Simulation summary

We ran GGA-PBEsol on InAlAsSb (space group Pmm2, no. 25) and found that its polycrystalline shear modulus in the Voigt-Reuss-Hill approximation is 27.21 GPa and its E_Hill is 69.97 GPa.
We ran MACE-MPA-0 (machine-learned potential) on Zn3Al2SnO8 (space group Cm) and found that its polycrystalline shear modulus in the Voigt-Reuss-Hill approximation is 59.29 GPa, its E_Hill is 158.8 GPa, its Voigt-Reuss-Hill Poisson ratio ν_VRH is 0.339, its speed of sound (longitudinal, polycrystalline) is 6.779 km/s, its transverse acoustic velocity vT in polycrystalline form is 3.347 km/s and its θD^el is 501.0 K.
We ran MACE-MPA-0 (machine-learned potential) on Cu2MgSiS4 (space group P-3m1, no. 164) and found that its polycrystalline shear modulus in the Voigt-Reuss-Hill approximation is 11.49 GPa, its E_Hill is 31.81 GPa, its elastic stiffness constant C11 is 51.66 GPa, its elastic stiffness constant C12 is 19.69 GPa, its elastic stiffness constant C13 is 34.75 GPa and its elastic stiffness constant C33 is 218.9 GPa.
We ran MACE-MPA-0 (machine-learned potential) on the sodium lithium manganese oxide NaLiMn2O4 (space group P2/m, no. 10) and found that its polycrystalline shear modulus in the Voigt-Reuss-Hill approximation is 59.54 GPa, its E_Hill is 150.0 GPa, its Voigt-Reuss-Hill Poisson ratio ν_VRH is 0.260, its speed of sound (longitudinal, polycrystalline) is 6.812 km/s, its transverse acoustic velocity vT in polycrystalline form is 3.880 km/s and its θD^el is 582.7 K.